First-principles data

Within DFT-r2SCAN, a freestanding 0.68-nm-thick (110)-oriented thin film of molybdenum disilicide (space group I4/mmm) (3 atomic planes, ordered array of 5.6 H adatoms per nm² on the upper surface, at 300 K, current flow in the [1-10] direction) (remark: not checked against measurements) is found to have a ballistic conductance per width of 3.17 G₀/nm, a ballistic conductance per cross-sectional area of 0.362 ×10¹⁵ S/m², a ratio to the bulk's ballistic conductance per area of 3.22, a ratio to the bulk's conductivity (at the same constant relaxation time) of 2.45 and a ratio to the clean film's ballistic conductance (along the same crystal direction) of 0.555.
Within RPBE on rescaled r2SCAN geometries, a freestanding 1.09-nm-thick (110)-oriented thin film of iridium (space group Fm-3m) (8 atomic planes, ordered array of 9.5 Cl adatoms per nm² on the upper surface, at 300 K, current flow in the [1-10] direction) (remark: not checked against measurements; functionals differ widely on its moments; the adsorbed atoms are so close that they probably repel and overlap) is found to have a ballistic conductance per width of 20.8 G₀/nm, a ballistic conductance per cross-sectional area of 1.46 ×10¹⁵ S/m², a ratio to the bulk's ballistic conductance per area of 0.735 and a ratio to the bulk's conductivity (at the same constant relaxation time) of 0.506.
A freestanding 1.45-nm-thick (111)-oriented thin film of copper (space group Fm-3m) (7 atomic layers thick, [1-21] transport direction, T = 300 K) was studied in DFT-r2SCAN (remark: not checked against measurements), where its ballistic conductance per width equals 21.1 G₀/nm, its ballistic conductance per cross-sectional area equals 1.13 ×10¹⁵ S/m², its ratio to the bulk's ballistic conductance per area equals 1.00 and its ratio to the bulk's conductivity (at the same constant relaxation time) equals 0.967.
A free-standing 0.77 nm thick (100) film of NiSi (space group Pnma) (12 atomic layers, both faces Si-terminated and cut 0.87 Å above the next Ni layer, with 5.4 Cl atoms/nm² adsorbed in an ordered layer on the top face, 300 K, current along [001]) was studied in RPBE on rescaled r2SCAN geometries (remark: not checked against measurements), where its ballistic conductance per width (Fermi level shifted by -0.2 eV) equals 3.50 G₀/nm, its ballistic conductance per width (Fermi level shifted by -0.1 eV) equals 3.30 G₀/nm, its ballistic conductance per width (Fermi level shifted by +0.1 eV) equals 3.77 G₀/nm and its ballistic conductance per width (Fermi level shifted by +0.2 eV) equals 3.37 G₀/nm.
A free-standing 1.48 nm thick (110) film of RuAl (space group Pm-3m) (7 atomic layers, 300 K, current along [1-10]) was studied in RPBE on rescaled r2SCAN geometries (remark: not checked against measurements; functionals differ widely on its moments), where its ballistic conductance per width equals 16.8 G₀/nm, its ballistic conductance per cross-sectional area equals 0.869 ×10¹⁵ S/m², its ratio to the bulk's ballistic conductance per area equals 0.655 and its ratio to the bulk's conductivity (at the same constant relaxation time) equals 0.543.
Within RPBE on rescaled r2SCAN geometries, a freestanding 0.84-nm-thick (10-10)-oriented thin film of molybdenum phosphide (space group P-6m2) ([1-210] transport at 300 K, asymmetrically terminated film of 6 atomic planes, P-terminated top side decorated with ordered F adatoms at an areal density of 9.7 nm⁻²) (remark: not checked against measurements) is found to have a ballistic conductance per width (Fermi level shifted by -0.2 eV) of 6.51 G₀/nm, a ballistic conductance per width (Fermi level shifted by -0.1 eV) of 6.81 G₀/nm, a ballistic conductance per width (Fermi level shifted by +0.1 eV) of 7.80 G₀/nm and a ballistic conductance per width (Fermi level shifted by +0.2 eV) of 6.82 G₀/nm.
Within PBEsol + non-self-consistent spin-orbit coupling on rescaled r2SCAN geometries, a free-standing 1.26 nm thick (10-10) film of WC (space group P-6m2) (10 atomic layers, unlike faces with the top one C-terminated, 300 K, current along [1-210]) (remark: not checked against measurements; functionals differ widely on its moments) is found to have a ballistic conductance per width of 12.0 G₀/nm, a ballistic conductance per cross-sectional area of 0.741 ×10¹⁵ S/m², a ratio to the bulk's ballistic conductance per area of 2.48 and a ratio to the bulk's conductivity (at the same constant relaxation time) of 2.54.
A freestanding 1.76-nm-thick (111)-oriented thin film of rhodium metal (space group Fm-3m) (8 atomic planes, ordered array of 8 O adatoms per nm² on the upper surface, at 300 K, current flow in the [1-21] direction) was studied in RPBE on rescaled r2SCAN geometries (remark: not checked against measurements; functionals differ widely on its moments), where its ballistic conductance per width equals 35.1 G₀/nm, its ballistic conductance per cross-sectional area equals 1.53 ×10¹⁵ S/m², its ratio to the bulk's ballistic conductance per area equals 0.677 and its ratio to the bulk's conductivity (at the same constant relaxation time) equals 0.481.